DFT (r2SCAN) gives a single Au self-diffusion hop by the vacancy mechanism in monoclinic AuAl (space group P21/m, monoclinic) (3.43 Å jump with fractional vector 0, -1, 0, from the 2e Au site whose nearest neighbor is Al at 2.61 Å to an equivalent one, cell with β = 92°) (remark: not checked against measurements; may depend on the cell's size) a migration barrier of 1.50 eV. RPBE//rev-vdW-DF2 gives the surface reaction CH3O_ads → HCHO_ads + H_ads on single-crystal W(110) (remark: not checked against measurements) an energy of reaction with all species adsorbed separately of -0.30 eV. r2SCAN+rVV10 gives the reaction Et2S → C4H9S* + H* (by C-H scission, with the H going to the surface's N; Et2S = diethyl sulfide) on bare TiN(100) (1.16 nm² cell) a H–N separation at the saddle point for the bond that forms of 1.22 angstrom, a dTS(C–H) of the bond cleaved in the reaction of 1.57 angstrom and a lower bound on the imaginary frequency of the transition state of 1078 1/cm. PBE0-D3(BJ)/SMD//B3LYP-D4 gives the reaction H2O + V(O)(OH)2(OV(O)(OH)2) → 2 V(O)(OH)3 in aqueous solution (undissociated molecules at 1 mol/L in pure water, no explicit solvent) (remark: checked against only a few measurements) a Gibbs free energy of reaction at 25 °C of 6.6 kJ mol⁻¹. r2SCAN+rVV10 predicts that Co(CO)3(NO) adsorbed on bare RuAl(110) (coverage 1.00 per nm², intact) (remark: at best metastable, as a reacted form is lower in r2SCAN+rVV10) has a shortest Co_ads–Ru_surf bond distance of 2.57 angstrom, a shortest Co_ads–Al_surf bond distance of 2.45 angstrom, a shortest C_ads–Al_surf bond distance of 2.25 angstrom, a shortest O_ads–Ru_surf bond distance of 2.13 angstrom, a shortest C_ads–Ru_surf bond distance of 2.07 angstrom and a shortest N_ads–Ru_surf bond distance of 1.98 angstrom. DFT-PBEsol gives interstitial F in a heterostructure of monoclinic HfO2(001) between Ti3AlC(001) electrodes (2.0 Å from the electrode's outer plane at interface 1, 7.5×10¹³ per cm²) (remark: one site in one model; not checked against measurements) a defect formation energy at the electrode Fermi level, referenced to F2 molecules of -4.80 eV. DFT (r2SCAN) gives an O atom (bonded to 1 In, 2 Ga and 1 Zn; 2.58 Å from the defect) at an O vacancy holding two H (charge +2; as one H on metal and a hydroxyl; the missing O was bonded to 1 In, 1 Ga and 1 Zn; nearest metals Zn at 1.9 Å, Ga at 2.0 Å, In at 2.5 Å, Ga at 2.7 Å and Ga at 3.1 Å) in amorphous InGaZnO4 (remark: such values missed their lab check; a learned potential made the glass; the sign means little, as η is near 1) an electric quadrupole coupling constant C_Q of the O-17 nucleus of -3.68 MHz and an asymmetry parameter of the nuclear quadrupole interaction of 0.96. HSEsol gives Zn on Al's site next to interstitial H in wurtzite AlN (space group P63mc) (in its lowest form at each charge) (remark: not checked against measurements) a (1+/0) CTL above the VBM of 0.06 eV, a pressure dependence of the (+1/0) level above EV, d(ET − EV)/dP of -2 meV/GPa and a pressure coefficient of the depth of the (+1/0) charge transition level below the conduction band edge of 45 meV/GPa. harmonic transition-state theory on optB88-vdW//rev-vdW-DF2 predicts that the reaction SiHCl2* → SiCl2* + H* on Si-terminated NbSi2(10-12) (remark: the same calculation in rev-vdW-DF2 missed its lab check on barriers) has a log10 of the forward rate coefficient in s⁻¹ at 200 °C of 9.7, a log10 of the forward rate coefficient in s⁻¹ at 300 °C of 10.4, a log10 of the forward rate coefficient in s⁻¹ at 400 °C of 10.9 and a log10(k_rev/s⁻¹) at 300 °C, per site at unit coverages of 8.2. HSE06 ΔSCF on r2SCAN geometries gives a metal with a share of the trapped electrons at an O vacancy (charge 0) in amorphous indium gallium zinc oxide with an atomic ratio of In:Ga:Zn = 2:1:2 (remark: not checked against measurements; a learned potential made the glass; some sites may ionize in a larger cell) an average Zn 2p chemical shift at 7 zinc sites from the mean zinc binding energy in the defect-free film of 0.03 eV, a Zn 2p binding energy minus its mean value in the defect-free film (minimum over 7 Zn sites) of -0.29 eV, a Zn 2p core-level binding energy shift relative to the Zn average in the defect-free film (maximum over 7 sites where the atom is Zn) of 0.32 eV and a 1-sigma scatter of the Zn 2p core-electron binding energy shift (ΔCEBE) across 7 sites where the atom concerned is zinc of 0.24 eV. rev-vdW-DF2//r2SCAN+rVV10 gives an inhibitor layer of (dimethylamino)trimethylsilane (bound by SiMe3(NMe2) → SiC5H14N* + ½ H2) on bare Cu(100) (1.01 nm² cell) (remark: r2SCAN+rVV10 missed its lab check on layers' densities and losses; the full layer is unfavourable at 200 °C and 100 Pa) a ΔE_rxn per added molecule, 1 → 2 nm⁻² of 0.02 eV. HSE06 ΔSCF on r2SCAN+rVV10 geometries gives a C atom (bonded to 3 H and C) of intact adsorbed EtCOOH on amorphous HfO2 surface with OH at an areal density of 6.7 nm⁻² (coverage 0.84 per nm²) (remark: not checked against measurements; one small patch, and a learned potential made the glass) a core-level C 1s binding-energy shift (relative to C bonded to 3 H and C in gaseous EtCOOH) of -0.73 eV. DFT (r2SCAN) gives a Ga atom (bonded to 5 O; 3.83 Å from the defect) at interstitial H (charge -1; as a hydroxyl; nearest metals In at 2.6 Å, Ga at 2.6 Å, In at 2.8 Å, In at 2.8 Å and In at 3.1 Å) in amorphous indium gallium oxide with an atomic In:Ga ratio of 3:1 (remark: not checked against measurements; a learned potential made the glass; it may ionize in a larger cell; metals trap two of the electrons, and in HSE06 such forms are almost never as stable as charge +1; includes a lasting rearrangement of the glass; without the cell's charged background, about 0.2 eV higher per unit of positive charge; with the core hole its sign may differ) a Ga 1s XPS binding energy shift (initial-state approximation) referenced to the mean of all Ga sites in the defect-free film of -0.27 eV and an initial-state contribution to the Ga 1s binding energy shift, referenced to the same atom with no defect present of -0.19 eV. DFT (r2SCAN) predicts that a Si dangling bond (backed by three N) with added Br near the interface of SiO2 on Si3N4 (2.0 Å into the amorphous Si3N4 from interface 1) (remark: one site in one model; the site was built around H, so may be tight; a lower structure may be missing; not checked against measurements) has a Br binding energy at fixed charge state q = 0 (free-atom reference, positive = bound) of 3.76 eV, an energy released on binding a free Br atom, with the Fermi level at the valence-band maximum of amorphous Si3N4 of 3.35 eV, a dissociation energy for release of a free Br atom, EF at midgap of a-Si3N4 of 3.76 eV and an E_bind of Br (isolated-atom reference, positive = stable against loss of the atom), EF at the amorphous Si3N4 CBM of 2.42 eV. ωB97M-V//ωB97X-D3(BJ) gives the gas-phase reaction MoCl5 + SiH(OSiH3)3 → MoHCl4 + SiCl(OSiH3)3 (second reactant: a molecular model of a hydride; surface modeled: silica) (remark: not checked against measurements) a ΔH of reaction at 298 K of -59.6 kJ mol⁻¹, a ΔG_rxn (100 °C, 1 bar) of -71.0 kJ mol⁻¹, a ΔG_rxn (200 °C, 1 bar) of -73.2 kJ mol⁻¹, a ΔG_rxn (300 °C, 1 bar) of -75.2 kJ mol⁻¹ and a ΔG_rxn (400 °C, 1 bar) of -77.0 kJ mol⁻¹. transition-state theory on r2SCAN+rVV10 gives the reaction Si-Si + NH3 → Si-NH2 + H-Si of one molecule with one Si-Si bond in non-crystalline SiOₓ of composition x = 1.5 (Si44O66 cell) (at one 2.29 Å bond picked as typical, with the attacked Si bonded to 2 O and 2 Si, and the leaving Si to 1 O and 3 Si at angles of 101°, 104° and 110° to the bond) (remark: not checked against measurements; the glass is a bond-switching model; other bonds change too; no tunnelling or back reaction) a pre-exponential factor including the ZPE term at 900 °C (log10 of the value in s⁻¹) of 11.2. hybrid DFT (HSE06) gives As on Nb's site in ferroelectric LiNbO3 (space group R3c) a lowest thermodynamically stable charge state of -2 e. optB88-vdW//rev-vdW-DF2 predicts that OH overlayer on Ti5Si3(0001) with both Si and Ti exposed (1.44 nm² cell) (remark: not checked against measurements) has an average formation energy per adsorbate at a coverage of 2.1 nm⁻², relative to gas-phase H2O and H2 of -2.38 eV. r2SCAN molecular dynamics predicts that the recoil ejection of SiF from the surface of β-Si3N4(0001) with 6.0 F and 6.0 NH per nm² (kick 25° from the outward normal at a random open azimuth to the group SiF as a whole, which has 3 Si-N bonds to the surface and whose Si lies 1.28 Å below the highest atom, 1.50 nm² cell at 0 K, one trajectory after a recoil of 21.89 eV) has a magnetization integrated over the atomic spheres of the SiF at 69.57 fs of 0.00 μ_B, a magnetization integrated over the atomic spheres of the SiF at 92.06 fs of 0.06 μ_B and a magnetization integrated over the atomic spheres of the SiF at 125.03 fs of 0.28 μ_B. DFT-PBEsol predicts that perovskite SrTiO3 with 1 Zr for Ti in 4 formula units ((001) film at -3% biaxial strain, space group P4) (remark: not checked against measurements; for one orientation of the dopants) has an E(strained) − E(stress-free) of 62.0 meV per formula unit and an average in-plane stress (tensile positive) of -7.2 GPa. harmonic transition-state theory on r2SCAN+rVV10//rev-vdW-DF2 predicts that the reaction CHICO* + O* → CICO* + OH* on Ru(0001) (remark: the same calculation in rev-vdW-DF2 missed its lab check on barriers; further bonds break past the saddle) has a log10 of the forward rate constant in site⁻¹ s⁻¹ at 200 °C and unit coverages of -32.7, a log10 of the forward rate constant in site⁻¹ s⁻¹ at 300 °C and unit coverages of -24.3 and a log10 of the forward rate constant in site⁻¹ s⁻¹ at 400 °C and unit coverages of -18.3. ωB97M-V/SMD//B3LYP-D4 predicts that the third intermediate in the aqueous cleavage of the Ti-O bond of Ti(OH)3-OTi(OH)3 (a cluster model of TiO2) by H2PO4⁻ (3 further explicit waters, etchant at 1 mol/L, a path on which the metal first binds the new group; at this point: with the bond whole and a new group other than water on the metal) has a WBI(Ti–O_leaving) of 0.26, an IAO charge on the central Ti atom of 1.47 e and an IAO atomic charge on the departing O atom of -0.79 e. ωB97M-V//r2SCAN+rVV10 gives the reaction O-H* + O-Hf(C5H5)(NMe2)2* → (O)2Hf(C5H5)(NMe2)* + HNMe2 (later ligand exchange; following O-H* + HfCp(NMe2)3 → O-Hf(C5H5)(NMe2)2* + HNMe2; the grafted Hf is bonded to one O of the surface) on amorphous SiO2 with 4.1 OH per nm² (1.45 nm² cell) (remark: not checked against measurements; one patch of a glass that a learned potential made) an E_rxn to fully separated products of 0.07 eV, a reaction energy ΔE before by-product desorption, products adsorbed of -0.59 eV and a ΔE_des of the gaseous product of 0.66 eV. PBE0-D3(BJ)//ωB97X-D3(BJ) gives the gas-phase ion-pair formation e⁻ + ZnCl2(py) → ZnCl2⁻ + pyridine⁺ + e⁻ (py: pyridine) (remark: not checked against measurements) a reaction threshold energy from thermochemistry at 0 K of 8.91 eV.